r²SCAN-D4//ωB97X-D3(BJ) run on gaseous SnF4(C2H4), name: (ethylene)tetrafluorotin (remark: not checked against measurements) finished: vertical IE = 11.52 eV, adiabatic IP (cation fragments into a weakly bound complex) = 10.10 eV, electron affinity at the fixed neutral geometry = 0.88 eV, AEA = 2.33 eV, vertical detachment energy of the anion = 3.74 eV
DFT-r2SCAN run on Sn at a Σ = 13 (510)[001] symmetric tilt GB in body-centred cubic Mo, one solute atom per 0.76 nm² (remark: not checked against measurements) finished: surface segregation energy from a substitutional site in bulk Mo, solute at its most stable site on either fracture surface (negative if bound) = -2.95 eV
HSE06 on r²SCAN geometries run on melt-quenched amorphous InGaZnO4 (quench rate 270 K/ps), O atom (bonded to 2 In and 1 Ga; 3.53 Å from the defect) at interstitial H (charge +1; as a hydroxyl; nearest metals Ga at 2.3 Å, In at 2.5 Å, Ga at 2.5 Å, Zn at 2.6 Å and Ga at 2.7 Å) (remark: such values missed their lab check; a learned potential made the glass) finished: ¹⁷O quadrupolar coupling constant C_Q = 5.94 MHz
r²SCAN on HSE06 geometries run on α-quartz SiO2 [P3221], vacancy of O, charge +1, spin 1/2, about C1 symmetry, nucleus: Si with 3 O at 1.62 Å, with the most spin (remark: this charge is never the stable one) finished: spin-up minus spin-down electron count in the atom's Voronoi cell = 0.720 electrons
r²SCAN + Boltzmann transport with a constant mean free path run on La5Ru3Al2 [I213], r2SCAN structure (remark: this method missed its lab check; the bands' parts of the mean Hall coefficient nearly cancel, so unequal scattering could change even its sign) finished: 295 K Hall concentration (unsigned, from the mean Hall coefficient) = 3.96 ×10²² cm⁻³, 295 K Hall mobility per nm of MFP = 0.509 cm²/Vs
ωB97M-V//ωB97X-D3(BJ) (ωB97X-V for some structures) run on gas-phase reaction MoOF4 + C6H5OH → Mo(OC6H5)(OH)F4, second reactant: a molecular model of a phenolic hydroxyl; surface modeled: an oxidised carbon mask, or a resist finished: Eckart tunneling correction factor for the highest transition state at 100 °C = 4.4, Eckart tunneling correction factor for the highest transition state at 200 °C = 2.3, Eckart tunneling correction factor for the highest transition state at 300 °C = 1.8, Eckart tunneling correction factor for the highest transition state at 400 °C = 1.5
a collision-limit estimate on PBE0-D3(BJ) with Lindemann falloff run on gas-phase reaction CH2CCHCCH → CH2CCCCH + H (remark: not checked against measurements) finished: common logarithm of an upper bound to k in s⁻¹ at 300 °C, N2 bath gas at 100 Pa = -13.1
vdW-DF2 run on SiH2I2 on W(110) bearing a (2×1) half layer of O at threefold sites, coverage 0.88 per nm², intact (remark: not checked against measurements; at best metastable, as a reacted form is lower in r2SCAN+rVV10) finished: electronic adsorption energy ΔE_ads, exothermic negative = -0.56 eV